Computed values

CH2CH adsorbed on Si/Ti-terminated Ti5Si3(0001)
functional: rev-vdW-DF2
remark: the program warned about an electronic state; some starts fell apart, so it may be short-lived
shortest bond from adsorbate C to surface Ti: 2.08 Å
shortest bond from adsorbate C to surface Si: 2.25 Å
shortest bond from adsorbate H to surface Ti: 2.00 Å
longest C-H bond length within the adsorbate: 1.16 Å
C-C bond length within the adsorbate: 1.46 Å

Ti(C$_{6}$H$_{6}$)$_{2}$ on the Si/Ti-terminated C54 TiSi$_{2}$(131) surface (a < b < c setting)
functional: rev-vdW-DF2
shortest bond from adsorbate C to surface Ti: 2.35 Å
longest Ti-C bond length within the adsorbate: 2.29 Å
longest C-C bond length within the adsorbate: 1.46 Å